Calculated properties

| formula | system | functional | remark | result |
|---|---|---|---|---|
| low-cristobalite SiO2(101) (single-silanol coverage: 4.9 nm⁻²) | band of the O-H stretch of OH bonded to Hf (the lower in wavenumber of 2 such; one mode per cell) at the reacting site after the step Hf-O-H* + SiCl4 → Hf-O-SiCl3* + HCl (earlier: HfCl4 binds at O-H and loses Cl as HCl, then H2O replaces the grafted group's Cl with OH, releasing HCl (three times)), simulation cell of 1.6 nm² | rev-vdW-DF2 | the product may have lower forms | mean length of the stretching bonds 0.972 Å |
| bare (0001) facet of β-phase Si3N4 | band of the symmetric Si-N stretch of N bonded to Hf and two Si (mixed with the skeletal bend at Si bonded to Cl, Hf and three N; one mode per cell) at the reacting site after the step HfCl4 → HfCl3* + Cl*, simulation cell of 1.5 nm² | rev-vdW-DF2 | the product may have lower forms | mean length of the stretching bonds 1.738 Å |
| α-Al2O3(0001) (hydroxylated, bridging OH: 15.3 nm⁻²) | band of the Al-O stretch of OH bonded to two Al (mixed with the bend of OH bonded to two Al; motion of the slab's own bonds; the higher in wavenumber of 2 such; one mode per cell) at the reacting site after the step O-H* + MoOCl4 → O-MoOCl3* + HCl, simulation cell of 1.4 nm² | r2SCAN+rVV10 | the product may have lower forms | mean length of the stretching bonds 1.779 Å; Cartesian force constant between the bond's two atoms (along the bond) 13.7 eV/Å² |
| otherwise H-terminated Si(001)-2×1 | band of the Ge-H stretch of GeH2 bonded to two Si (the higher in wavenumber of 2 such; one mode per cell) at the reacting site before the step Cl* + H* → HCl(g) (with one atom from each of two neighbouring top atoms that aren't dimerised (GeH-Cl and GeH-H); each site atom also has an outer H), simulation cell of 2.4 nm² | PBEsol | - | mean length of the stretching bonds 1.537 Å |
| H-passivated Ge(100)-2×1 surface made up of H–Ge–Ge–H dimers | band of the Ge-Cl stretch of Cl bonded to Ge (one mode per cell) at the reacting site after the step Ge-H* + HfCl4 → Ge-Cl* + HfHCl3, simulation cell of 1.3 nm² | r2SCAN+rVV10 | the product may have lower forms | mean length of the stretching bonds 2.194 Å; Cartesian force constant between the bond's two atoms (along the bond) 11.3 eV/Å² |
| clean Si0.5Ge0.5(001)-2×1 | band of the symmetric Si-Cl stretch of Cl bonded to Si (mixed with the Si-Si stretch of SiH bonded to two Cl and Si; one mode per cell) at the reacting site after the step SiH2Cl2(g) → SiHCl2* + H* (at the two atoms of one dimer (bare Si and bare Si)), simulation cell of 2.5 nm² | PBEsol | the product may have lower forms | mean length of the stretching bonds 2.062 Å |
| AlN(10-10) passivated with one NH2 group on every outermost Al and one H atom on every outermost N | band of the antisymmetric N-H stretch of weakly hydrogen-bonded NH2 bonded to Al (6 modes per cell) at the reacting site before the step N-H* + MoO2Cl2 → N-MoO2Cl* + HCl, simulation cell of 0.9 nm² | PBEsol | - | mean length of the stretching bonds 1.024 Å |
| 4H-SiC(0001) surface with each topmost Si atom terminated by one H | band of the Si-H stretch of SiH bonded to three C (the higher in wavenumber of 2 such; 2 modes per cell) at the reacting site after the step Si-H* + HfCl4 → Si-HfCl3* + HCl, simulation cell of 1.0 nm² | PBEsol | the product may have lower forms | mean length of the stretching bonds 1.499 Å |
| hydroxylated (-111) face of monoclinic-phase HfO2 with singly coordinated OH at 2.3 nm⁻² and bridging OH at 2.3 nm⁻² | band of the O-H stretch of hydrogen-bonded OH bonded to two Hf (the lower in wavenumber of 2 such; one mode per cell) at the reacting site after the step O-H* + Hf(OMe)4 → O-Hf(OMe)3* + MeOH, simulation cell of 1.3 nm² | PBEsol | the product may have lower forms | mean length of the stretching bonds 1.019 Å |